DFT-r2SCAN predicts that Al2Cu2Rh [P3m1, No. 156] has a density of states within about 0.2 eV of the Fermi level of 0.410 states/eV per atom.

DFT-HSE06 predicts that AuC2SnTi4 [P-6m2, No. 187] (on the lattice of V4AuSnC2) has a density of states within about 0.2 eV of the Fermi level of 0.400 states/eV per atom.

vdW-DF3-opt1 predicts that CaCdSi [P4/nmm, No. 129] (on the lattice of CaMgSi) has a density of states within about 0.2 eV of the Fermi level of 0.215 states/eV per atom.

DFT-PBEsol gives CaGa2Pd4Y [P-6m2, No. 187] a density of states within about 0.2 eV of the Fermi level of 0.501 states/eV per atom, a shear modulus (Hill average) of 34.54 GPa, a Young's modulus (Hill average) of 91.77 GPa, an elastic constant C11 of 162.3 GPa, an elastic constant C12 of 94.97 GPa and an elastic constant C13 of 55.43 GPa.

DFT-r2SCAN predicts that CaZn4 [I4/mmm] (on the lattice of CaAl4) has a density of states within about 0.2 eV of the Fermi level of 0.507 states/eV per atom, a Drude plasma energy (mean over directions) of 6.837 eV, a Drude plasma energy (in the basal plane) of 7.045 eV, a Drude plasma energy (along c) of 6.399 eV, a resistivity times mean free path, ρλ (mean over directions) of 9.713 10⁻¹⁶ Ω m² and a resistivity times mean free path, ρλ (in the basal plane) of 8.861 10⁻¹⁶ Ω m².

PBEsol+D3(BJ) predicts that BaCu3O4 [Cmmm, No. 65] has a density of states within about 0.2 eV of the Fermi level of 0.333 states/eV per atom, a spin polarisation near the Fermi level of 1.31 % and a largest spin moment on one atom of 0.216 μB.

r2SCAN+rVV10 predicts that Sr2Ni2Ru2Si3Ge [C2] (-0.75% biaxial strain in the (001) plane) has a density of states within about 0.2 eV of the Fermi level of 0.346 states/eV per atom, an energy relative to the unstrained cell of 1.258 meV/atom and a mean in-plane stress, positive in tension of -1.578 GPa.

DFT-PBEsol predicts that Al3CaFe2 [P4/mmm, No. 123] (remark: doubtful: it relaxed to a cell whose proportions differ from the given one's by over 8%) has a density of states within about 0.2 eV of the Fermi level of 0.905 states/eV per atom, a spin polarisation near the Fermi level of -55.77 %, a shear modulus (Hill average) of 67.31 GPa, a Young's modulus (Hill average) of 166.2 GPa, an elastic constant C11 of 165.3 GPa and an elastic constant C12 of 84.18 GPa.